| Crystal | Symmetry | System | Theory | Result |
|---|---|---|---|---|
| barium indate (010) surface | No. 25 | outermost layer half a layer of InO₂, subsurface Ba | DFT (r2SCAN) | out-of-plane displacement of outer indium atoms (positive away from the slab centre) -0.17 Å |
| YIn(BO₃)₂ (011̄2) surface | No. 148 | outermost layer half a layer of O, subsurface half a layer of B₂O₂, half a layer of O and YIn | DFT (r2SCAN) | out-of-plane displacement of outer oxygen atoms (positive away from the slab centre) -1.91 Å |
| WMoS4 | Cmm2 | (010) surface, ending in 2 S over WMo | r2SCAN+rVV10 | out-of-plane displacement of outer sulfur atoms (positive away from the slab centre) 0.00 Å |
| Y₅HfN₆ (101̄) surface | No. 12 | outermost layer N, subsurface Y₅HfN₄ | DFT (r2SCAN) | out-of-plane displacement of outer nitrogen atoms (positive away from the slab centre) -0.13 Å |